Computed values

SnNbS2 (P63/mmc) | r2SCAN+rVV10 | crystal density 5.48 g/cc | energy above the convex hull of competing phases -20 meV/atom | cohesive energy 5.11 eV per atom | D(EF) 0.27 per eV per atom; vs observed: density = 5.51 g/cm³ (X-ray density, X-ray powder diffraction)
Tl2CdBrCl3 (Ama2) | DFT-PBE | magnetic moment per atom 0.00 Bohr magnetons per atom
KRuO3 (R-3) | r2SCANh | magnetic moment per atom 0.00 Bohr magnetons per atom
CoMn3O8 (Pm) | r2SCAN+U | calculated minimum direct band gap 1.00 eV
Sc2Zr3N6 (C2/m) | DFT-r2SCAN | crystal density 5.26 g/cc | energy above the convex hull of competing phases 76 meV/atom | cohesive energy 6.77 eV per atom
CsBe2F5 (P321) | DFT-HSE06 | E_form -3.34 eV per atom
VCoP2 (P-3m1) | DFT-r2SCAN | E_form -0.68 eV per atom
Li3Fe2O5 (C2/m) | DFT-r2SCAN | maximum magnetic moment on an individual atom 3.82 Bohr magnetons | spontaneous magnetization 0.00 T | magnetic energy difference ΔE = E_other − EFM (lowest-energy other order) -47 meV per magnetic atom
RbRuF6 (R-3m) | DFT-r2SCAN | E_form -2.39 eV per atom
CeNiSi2 (Cmcm) | DFT-r2SCAN | E_form -0.85 eV per atom
ReCl5 (I4/m) | r2SCAN+rVV10 | maximum magnetic moment on an individual atom 1.07 Bohr magnetons | spontaneous magnetization 0.00 T | magnetic energy difference ΔE = E_other − EFM (lowest-energy other order) -17 meV per magnetic atom
CsAuBiAs (Cmc21) | r2SCAN+rVV10 | E_form -0.32 eV per atom
Cu2ZnGa2S5 (C2) | DFT-r2SCAN | cell volume per atom 18.8 Å³ per atom
NaPt6Zn5 (I4/mmm) | DFT-r2SCAN | E_form -0.53 eV per atom
Cs2PdP2 (Cmcm) | DFT-r2SCAN | crystal density 4.48 g/cc | cohesive energy 3.11 eV per atom
Pd8P (P-62m) | DFT-PBEsol | crystal density 11.25 g/cc | D(EF) 0.97 per eV per atom
KB2PO6 (Ama2) | DFT-r2SCAN | cell volume per atom 11.1 Å³ per atom
KMn2F7 (C2/c) | r2SCAN+U | maximum magnetic moment on an individual atom 3.34 Bohr magnetons | spontaneous magnetization 0.62 T | magnetic energy difference ΔE = E_other − EFM (lowest-energy other order) 20 meV per magnetic atom
cubic antiperovskite Mg3SbN | DFT-r2SCAN | crystal density 4.23 g/cc | energy above the convex hull of competing phases -37 meV/atom | cohesive energy 3.25 eV per atom
RbNaHfF6 (Cmcm) | DFT-r2SCAN | E_form -3.64 eV per atom
Ta5Os2Ir4Ge5 (I-4) | DFT-PBE | crystal density 14.33 g/cc | energy above the convex hull of competing phases 104 meV/atom | cohesive energy 6.98 eV per atom | D(EF) 0.50 per eV per atom
BaCdAu2(CN)6 (P1) | DFT-r2SCAN | cell volume per atom 21.8 Å³ per atom
Ba2CaLu2O6 (I4/mmm) | DFT-r2SCAN | magnetic moment per atom 0.00 Bohr magnetons per atom
CaP2O4F4 (C2/c) | r2SCAN+rVV10 | cell volume per atom 10.9 Å³ per atom